GaP (gallium phosphide), Li_Ga center, charge -1, spin 1/2, about C3v symmetry, nucleus: P with 3 Ga at 2.34 Å and 1 Li at 2.54 Å, with the most spin; hybrid DFT (HSE06) (remark: the isotropic part lacks core polarization); ³¹P isotropic hyperfine interaction a_iso 142 MHz; b(³¹P) (A∥ = a + 2b) 166 MHz
InP (indium phosphide), B_In-H_i, charge 0, spin 1/2, about C3v symmetry, nucleus: P with 1 H at 1.94 Å and 3 In at 2.54 Å, with the most spin; DD-PBE0 on HSE06 geometries (remark: this charge is never the stable one; the isotropic part lacks core polarization); ³¹P isotropic hyperfine interaction a_iso 394 MHz; b(³¹P) (A∥ = a + 2b) 187 MHz